First-principles data

compound	space group	method	result
TaRh6Ga5	Cmmm	r²SCAN	ωp 4.06 eV; Fermi velocity vF (rms) 5.43 ×10⁵ m/s; interconnect figure of merit ρλ 17.0 ×10⁻¹⁶ Ω m²; minimum unscreened plasma frequency 2.18 eV; ωp,max 5.86 eV; resistivity scaling figure of merit ρλ for the best axis 8.55 ×10⁻¹⁶ Ω m²
Zr₂Mn	C2/m, #12	r²SCAN	ωp 2.33 eV; Fermi velocity vF (rms) 2.17 ×10⁵ m/s; interconnect figure of merit ρλ 21.6 ×10⁻¹⁶ Ω m²; minimum unscreened plasma frequency 1.45 eV; ωp,max 3.36 eV; resistivity scaling figure of merit ρλ for the best axis 11.4 ×10⁻¹⁶ Ω m²
HoRh6Ge4	P-6m2	r²SCAN	ωp 3.14 eV; Fermi velocity vF (rms) 4.15 ×10⁵ m/s; interconnect figure of merit ρλ 22.5 ×10⁻¹⁶ Ω m²; minimum unscreened plasma frequency 2.96 eV; ωp,max 3.47 eV; resistivity scaling figure of merit ρλ for the best axis 19.0 ×10⁻¹⁶ Ω m²
YRh2In	P4/mmm	r²SCAN	ωp 3.54 eV; Fermi velocity vF (rms) 4.01 ×10⁵ m/s; interconnect figure of merit ρλ 17.6 ×10⁻¹⁶ Ω m²; minimum unscreened plasma frequency 2.63 eV; ωp,max 3.92 eV; resistivity scaling figure of merit ρλ for the best axis 14.4 ×10⁻¹⁶ Ω m²
Y₃Pd₂₀Ge₆	Fm3̄m, #225	r²SCAN	ωp 2.77 eV; Fermi velocity vF (rms) 3.66 ×10⁵ m/s; interconnect figure of merit ρλ 25.5 ×10⁻¹⁶ Ω m²
SrCaCuGe₂Si	Fmmm, #69	r²SCAN	ωp 1.96 eV; Fermi velocity vF (rms) 4.60 ×10⁵ m/s; interconnect figure of merit ρλ 60.7 ×10⁻¹⁶ Ω m²; minimum unscreened plasma frequency 1.47 eV; ωp,max 2.33 eV; resistivity scaling figure of merit ρλ for the best axis 42.9 ×10⁻¹⁶ Ω m²
YFe₄Si₂	Pnnm, #58	r²SCAN	ωp 3.14 eV; Fermi velocity vF (rms) 3.65 ×10⁵ m/s; interconnect figure of merit ρλ 20.1 ×10⁻¹⁶ Ω m²; minimum unscreened plasma frequency 2.77 eV; ωp,max 3.42 eV; resistivity scaling figure of merit ρλ for the best axis 18.4 ×10⁻¹⁶ Ω m²
Ba6Sr2Pt	Fm-3m	r²SCAN	ωp 1.99 eV; Fermi velocity vF (rms) 3.32 ×10⁵ m/s; interconnect figure of merit ρλ 43.7 ×10⁻¹⁶ Ω m²; current spin polarisation P -12 %
Mg₈PdCu₂	C2/m, #12	r²SCAN	ωp 6.30 eV; Fermi velocity vF (rms) 9.25 ×10⁵ m/s; interconnect figure of merit ρλ 12.0 ×10⁻¹⁶ Ω m²; minimum unscreened plasma frequency 5.53 eV; ωp,max 6.73 eV; resistivity scaling figure of merit ρλ for the best axis 10.9 ×10⁻¹⁶ Ω m²
Rh₈InSb₂	Immm, #71	r²SCAN	ωp 2.37 eV; Fermi velocity vF (rms) 2.14 ×10⁵ m/s; interconnect figure of merit ρλ 21.4 ×10⁻¹⁶ Ω m²; minimum unscreened plasma frequency 2.22 eV; ωp,max 2.63 eV; resistivity scaling figure of merit ρλ for the best axis 18.3 ×10⁻¹⁶ Ω m²
Au₄HgP₁₀	R3m, #160	r²SCAN	ωp 2.84 eV; Fermi velocity vF (rms) 3.70 ×10⁵ m/s; interconnect figure of merit ρλ 24.2 ×10⁻¹⁶ Ω m²; minimum unscreened plasma frequency 2.77 eV; ωp,max 2.87 eV; resistivity scaling figure of merit ρλ for the best axis 23.4 ×10⁻¹⁶ Ω m²
Cu₂MnAlSe₄	I4̄2m, #121	r²SCAN	ωp 2.20 eV; Fermi velocity vF (rms) 3.12 ×10⁵ m/s; interconnect figure of merit ρλ 35.2 ×10⁻¹⁶ Ω m²; minimum unscreened plasma frequency 1.98 eV; ωp,max 2.31 eV; resistivity scaling figure of merit ρλ for the best axis 31.8 ×10⁻¹⁶ Ω m²
Ba3ZrRu2O9	P63/mmc	r²SCAN	ωp 0.95 eV; Fermi velocity vF (rms) 1.33 ×10⁵ m/s; interconnect figure of merit ρλ 77.5 ×10⁻¹⁶ Ω m²; minimum unscreened plasma frequency 0.61 eV; ωp,max 1.41 eV; resistivity scaling figure of merit ρλ for the best axis 38.5 ×10⁻¹⁶ Ω m²
La₅RhAg₄	P4/mmm, #123	r²SCAN	ωp 3.92 eV; Fermi velocity vF (rms) 4.29 ×10⁵ m/s; interconnect figure of merit ρλ 14.7 ×10⁻¹⁶ Ω m²; minimum unscreened plasma frequency 3.52 eV; ωp,max 4.10 eV; resistivity scaling figure of merit ρλ for the best axis 13.4 ×10⁻¹⁶ Ω m²
quaternary Heusler MnCoNiGa	-	r²SCAN	ωp 5.68 eV; Fermi velocity vF (rms) 7.80 ×10⁵ m/s; interconnect figure of merit ρλ 12.4 ×10⁻¹⁶ Ω m²; current spin polarisation P 95 %
Mg₃Pd₃Ga₈	Immm, #71	r²SCAN	ωp 5.07 eV; Fermi velocity vF (rms) 7.82 ×10⁵ m/s; interconnect figure of merit ρλ 15.6 ×10⁻¹⁶ Ω m²; minimum unscreened plasma frequency 4.10 eV; ωp,max 5.71 eV; resistivity scaling figure of merit ρλ for the best axis 12.3 ×10⁻¹⁶ Ω m²